Simulation summary

- the gas-phase reaction Si(nPr)Cl3 + NH3 → SiCl3(NH2) + C3H8: transition-state theory on CCSD(T)//PBE0-D3(BJ) (remark: not checked against measurements; the barrier from the reactants' complex may be much higher) log10 of the rate per molecule in s⁻¹ at a co-reactant partial pressure of 100 Pa and 200 °C -21.7, log10 of the rate per molecule in s⁻¹ at a co-reactant partial pressure of 100 Pa and 300 °C -17.5, log10 of the rate per molecule in s⁻¹ at a co-reactant partial pressure of 100 Pa and 400 °C -14.5
- alpha-cristobalite SiO2 (101) surface carrying 4.9 × 10¹⁴ single silanols/cm², band of the C-C stretch of CH bonded to two C and Ru (the higher in wavenumber of 2 such; 2 modes per cell) at the reacting site after the step O-H* + RuCp2 → O-Ru(C5H5)* + CpH, 1.6 nm² cell: rev-vdW-DF2 (remark: the product may have lower forms) mean length of the bonds involved in the stretch 1.442 angstrom
- elementary step CH3C(C)O* + * → CH3CC* + O* on Cu(111): optB88-vdW//rev-vdW-DF2 (remark: not checked against measurements) ΔE_rxn (species adsorbed separately) 0.25 eV
- oxygen vacancy near the a-Al2O3/a-In3GaZn2O8 interface, 2.3 Å into the amorphous In3GaZn2O8 from interface 1, at a site bonded to 2 Ga + 1 Zn: HSE06 (remark: one site in one model; this method missed its lab check) isotropic part of the 69Ga hyperfine tensor at the atom with the largest spin, charge state +1 1742.1 MHz
- the gas-phase reaction Al(CH3CH(CH2)CH3)2(CH2CHCH2) → Al(CH3CH(CH2)CH3)2 + CH2CHCH2: a collision-limit estimate on ωB97M(2)//PBE0-D3(BJ) with Lindemann falloff (remark: not checked against measurements) log10 of the upper-bound rate coefficient in s⁻¹ (300 °C, 100 Pa N2 buffer gas) -7.0
- RhSi [Pnma], N trapped at a vacancy of Si, N next to 2 Si and 3 Rh: r2SCAN N vibrational energy ħω (lowest of three modes, frozen host lattice) 35 meV, second-lowest of the three local vibrational mode energies of N (host atoms fixed) 47 meV, highest vibrational mode energy ħω of N (host atoms fixed) 60 meV
- chemically disordered fcc Cu0.75Pt0.25: r2SCAN cell length a 3.691 angstrom, average Cu-Cu bond length 2.592 angstrom, average copper-platinum bond length 2.622 angstrom, average Pt-Pt bond length 2.710 angstrom
- amorphous In-Ga-Zn oxide (In:Ga:Zn = 4:2:3), O atom (neighbours In at 2.06 Å (which has 5 O), In at 2.17 Å (6 O), Zn at 2.17 Å (5 O), In at 2.18 Å (6 O)), defect-free, quenched sample 6: HSE06 ΔSCF on r²SCAN geometries (remark: not checked against measurements; a learned potential made the glass) O 1s core-level binding energy shift relative to the O average in the defect-free film -0.13 eV
- amorphous In2O3, In atom (bonded to 5 O; 3.99 Å from the defect) (the lower in coupling of 2 such) at an O vacancy (charge 0; the missing O was bonded to 4 In; nearest metals In at 2.0 Å, In at 2.0 Å, In at 2.4 Å, In at 2.7 Å and In at 4.0 Å): r2SCAN (remark: such values missed their lab check, which had only other elements; a learned potential made the glass; it may ionize in a larger cell) ¹¹⁵In nuclear quadrupole coupling constant (C_Q) -181 MHz, η (EFG) 0.47
- polar orthorhombic (Pca21) ZrO2 with Ti on 3.12% of the cation sites, stress-free, one quasi-random Zr31TiO64 cell, single domain, axis 1 the long one and 3 along the polarization as counted from fluorite: LDA (remark: not checked against measurements) elastic stiffness C44 86 GPa, elastic stiffness C55 91 GPa, elastic stiffness C66 130 GPa
- gaseous MoOCl(NEt2), name: chloro(diethylamido)oxomolybdenum: ωB97M-V//ωB97X-D3(BJ) (remark: not checked against measurements; a ground state's spin is unsure; spin-contaminated) ionisation energy (vertical) 7.92 eV
- gas-phase dissociation GeMeCl → GeMe + Cl: ωB97M-V//ωB97X-D3(BJ) (remark: not checked against measurements) dissociation energy at 0 K 4.17 eV
- wurtzite GaN with Y on 8.33% of the cation sites, (0001) film at -3% biaxial strain, one quasi-random Ga44Y4N48 cell: PBEsol (remark: not checked against measurements) thickness-extensional coupling factor squared, k_t² 0.8 %
- the gas-phase dissociative ionization e⁻ + TiCl2(NMe2)2 → TiCl2(NMe2)⁺ + NMe2 + 2 e⁻: ωB97M-V//ωB97X-D3(BJ) (remark: not checked against measurements) thermodynamic threshold energy at 0 K 10.75 eV
- amorphous In-Ga-Zn-O (In:Ga:Zn = 3:2:1), O atom (bonded to 2 In and 2 Ga at 1.86 to 2.49 Å), defect-free, quenched sample 1: r2SCAN (remark: such values missed their lab check; a learned potential made the glass; the sign means little, as η is near 1) ¹⁷O quadrupole coupling C_Q (eQV_zz/h) -3.11 MHz, η (EFG) 0.99
- transition state of the gas-phase reaction Ru(EtCp)(dmpd) + Si(OH)(NH2)3 → Ru(OSi(NH2)3)(dmpd) + EtCpH, singlet path; second reactant: a molecular model of a silanol on nitride; surface modeled: silicon nitride; EtCpH: 1-ethylcyclopentadiene, dmpd: 2,4-dimethylpentadienyl: ωB97X-D3(BJ) (remark: another of the model's groups binds in the highest saddle, which may lie too low) forming H–C bond length 1.40 angstrom, forming-bond H-C Mayer BO 0.49